Compound & Space group & System & Method & Remark & Result \\
\hline
(100)-oriented SiTaV surface & P4/nmm & 12.3 Å thick & PET-OMat-S (machine-learned potential) & - & γ$_{surf}$ 2.73 J m⁻² \\
Pt2NiCu3 & C2/m & (100) surface, 7.8 Å film & PBEsol & - & E$_{vac}$ − E$_{F}$ 5.00 eV \\
Ti2Ni3Cu3 & R32 & (10-10) surface, 9.8 Å film & HISS & - & E$_{vac}$ − E$_{F}$ 4.15 eV \\
HfTeSe4 & C2/m & - & r2SCAN+D3(BJ) & - & CBM effective mass 0.15 m_0 \\
HfMoAs & P-62m & - & PET-OMat-S (machine-learned potential) & - & elastic modulus C$_{44}$ 113.9 GPa; Hill-averaged Poisson ratio 0.257; v$_{L}$ (polycrystal) 5.305 km s⁻¹; isotropic aggregate V$_{S}$ 3.033 km s⁻¹; Θ$_{D}$ (elastic) 390.3 K \\
ordered Cs$_{0.5}$Na$_{0.5}$MgSb & C2/m & - & HSE06 & - & calculated E$_{g}$ 1.47 eV \\
Sn6SiGe3 & Imm2 & - & r2SCAN & - & Ge–neighbour distance averaged over the 4 closest atoms 2.605 angstrom \\
(10-10)-oriented Al$_{3}$Mg$_{3}$RhSi$_{2}$ surface & P-62m & 17.4 Å thick & LDA & - & electronic density of states near the Fermi level (within about 0.2 eV) 0.341 states/eV per atom \\
(10-10)-oriented Ni$_{3}$Ta$_{2}$Zn surface & P6$_{3}$/mmc & 12.6 Å thick & vdW-DF3-opt1 & doubtful: it includes the strain energy of another functional's geometry & γ$_{surf}$ 2.87 J m⁻² \\
ThNiAl & P-62m & (10-10) surface, 12.0 Å film & rVV10 & - & electronic density of states near the Fermi level (within about 0.2 eV) 0.715 states/eV per atom \\
Ir$_{2}$Si$_{3}$Ti$_{3}$ & Cmcm & neutral vacant Si site (next to 2 Ir and 7 Ti), 48 atoms per supercell & r2SCAN+SOC & - & electronic density of states near the Fermi level (within about 0.4 eV) 0.611 states/eV per atom \\
PbCd2ZnSe4 & Cm & (010) surface, 10.6 Å film & PBEsol & - & γ$_{surf}$ 0.20 J m⁻² \\